Simulation summary

cubic yttrium sesquioxide (Ia-3, cubic), substitutional zinc impurity at the yttrium site (ZnY), charge +2, spin 3/2, on the Y site with 6 O at a mean 2.28 Å, about C3 symmetry, nucleus: Y with 6 O at 2.22 to 2.33 Å, 2.3 Å from the atom with the most spin, mean of 3 alike by HSE06 (remark: a lower, rearranged state exists; the ground state is unsure; the isotropic part lacks core polarization) → ⁸⁹Y principal hyperfine coupling constant (smallest in magnitude) 1.73 MHz, ⁸⁹Y principal hyperfine coupling constant (intermediate in magnitude) 2.32 MHz, largest-magnitude principal value of the ⁸⁹Y hyperfine tensor 2.42 MHz